Computed values

V3FeAl2C2 (P3m1) by SOGGA -> total magnetic moment per atom 0.22 Bohr magnetons per atom
Mo2NbTiO6 (R3, No. 146), on the lattice of TiVMo2O6 by DFT (r2SCAN) (remark: doubtful) -> total magnetic moment per atom 0.30 Bohr magnetons per atom
V2SSe3 (Pmn21) by rev-vdW-DF2 -> total magnetic moment per atom 0.18 Bohr magnetons per atom
Pd3Ni5Nb (Imm2, No. 44), on the lattice of NbPd3Au5 by DFT (r2SCAN) -> total magnetic moment per atom 0.32 Bohr magnetons per atom
Ni5Ge (C2/m) by DFT (r2SCAN) -> total magnetic moment per atom 0.28 Bohr magnetons per atom
Ni2FeGaN (P4/mmm) by DFT (PBEsol) -> total magnetic moment per atom 0.38 Bohr magnetons per atom
SmSeF (P4/nmm, No. 129) by vdW-DF2 -> total magnetic moment per atom 1.69 Bohr magnetons per atom
Bi2NiMn6 (P-62m, No. 189), -2% biaxial strain in the (10-10) plane by optB88-vdW -> total magnetic moment per atom 0.04 Bohr magnetons per atom
ZnRhF6 (P-3) by DFT (r2SCAN) -> total magnetic moment per atom 0.12 Bohr magnetons per atom
AlCoCa2O6 (C2/m, No. 12), on the lattice of Ca2IrAlO6 by OFR2 -> total magnetic moment per atom 0.20 Bohr magnetons per atom
Mn2Ge (P63/mmc), +0.75% biaxial strain in the (0001) plane by optPBE-vdW -> total magnetic moment per atom 1.35 Bohr magnetons per atom
FeSr2AsO6 (I4/m, No. 87), spins alternating (101) planes by DFT (r2SCAN) -> total magnetic moment per atom 0.00 Bohr magnetons per atom
Sb6CrP2O16 (C2, No. 5) by DFT (r2SCAN) -> total magnetic moment per atom 0.08 Bohr magnetons per atom
MnCa2I6 (P-31m, No. 162), at 2 GPa by CAM-B3LYP -> total magnetic moment per atom 0.56 Bohr magnetons per atom
GdNbO4 (C2/c), -2% uniaxial strain along [010] by DFT (r2SCAN) -> total magnetic moment per atom 1.17 Bohr magnetons per atom
MnCo2Al3 (P4/mmm) by AM05 -> total magnetic moment per atom 0.30 Bohr magnetons per atom
H2CoO2, sheet, spins parallel by rev-vdW-DF2 -> total magnetic moment per atom 0.60 Bohr magnetons per atom
Sc4CoCu3 (P4/mmm) by hybrid DFT (HSE06) -> total magnetic moment per atom 0.10 Bohr magnetons per atom
GaFePdHf (F-43m, No. 216) by rMS-RPBEl (remark: not the ground state) -> total magnetic moment per atom 0.26 Bohr magnetons per atom
hexagonal FeGe, +2.4% uniaxial strain along [11-20] by PBEsol+SOC -> total magnetic moment per atom 0.63 Bohr magnetons per atom; vs experiment: unstrained FeGe (B20, P213): saturation moment per atom 0.5 μB (bulk, field-saturated helimagnet)
Ni3CoSe4 (P-43m, No. 215), -0.5% biaxial strain in the (110) plane by DFT (r2SCAN) -> total magnetic moment per atom 0.18 Bohr magnetons per atom
Ir7Fe (Fm-3m, No. 225) by DFT (r2SCAN) (remark: not the ground state) -> total magnetic moment per atom 0.56 Bohr magnetons per atom
MnGeS4 (C2/m, No. 12) by MS0 -> total magnetic moment per atom 0.49 Bohr magnetons per atom
MnFe6Co (P4/mmm), -0.75% uniaxial strain along [001] by DFT (PBEsol) -> total magnetic moment per atom 1.99 Bohr magnetons per atom